Crystal & Symmetry & Functional & Result & measured \\
\hline
Cs$_{2}$K$_{2}$HgSb$_{2}$ & R-3m & r2SCAN+rVV10 shifted to the HSE06 gap & computed onset above band gap 0.52 eV; onset of direct absorption at 10 per μm 2.19 eV; direct absorption at 589 nm 2.0 per μm; efficiency of an ideal solar cell 0.5 μm thick by direct absorption 18.1 % & - \\
Hf$_{3}$MnIr$_{2}$ & P4/mmm & r²SCAN & interband ε2 (0.5 eV) 21; interband ε2 (0.75 eV) 21; interband ε2 (1 eV) 18; interband ε2 (1.25 eV) 19; interband ε2 (1.5 eV) 20; interband ε2 (2 eV) 19 & - \\
Ga2GeTe & I-42d & r2SCAN+rVV10 & electron density of states mass 0.053 m_e; effective density of conduction states at 300 K 3.1e+17 per cm³; distance to the next conduction band 0.41 eV; hole mass 0.31 m_e; hole density of states mass 0.84 m_e; effective density of valence states at 300 K 1.9e+19 per cm³ & - \\
C6H8ClNO3 & P21/c & r2SCAN+rVV10 & quadrupole coupling size (Cl) 5.61 MHz; highest NQR line (Cl) 3.14 MHz & - \\
Nb$_{2}$Mo$_{4}$Ge$_{3}$C$_{3}$ & C2/c & r²SCAN & mean Bader basin volume (Nb) 12.6 Å³; mean Bader basin volume (Mo) 13.3 Å³; mean Bader basin volume (Ge) 18.1 Å³; mean Bader basin volume (C) 10.1 Å³ & - \\
NaSbBr$_{2}$F$_{4}$ & P4$_{2}$/m & r²SCAN & field gradient Vzz (Na) 0.52 ×10²¹ V/m²; field gradient's asymmetry (Na) 0.00; quadrupole coupling size (Na) 1.31 MHz; highest NQR line (Na) 0.653 MHz; field gradient Vzz (Sb) -9.65 ×10²¹ V/m²; field gradient's asymmetry (Sb) 0.03 & - \\
CrCl3·6H2O & C2/c & r2SCAN+U+rVV10 & computed band gap 3.32 eV & - \\
K3Sb & P63/mmc & r2SCAN+rVV10 & shear modulus 7.7 GPa; Young's modulus 19.5 GPa; Poisson ratio 0.27; density 2.36 g/cm³; hydrostatic bulk modulus 13.9 GPa; universal anisotropy index 0.73 & density = 2.35 g/cm³ (Na3As type) \\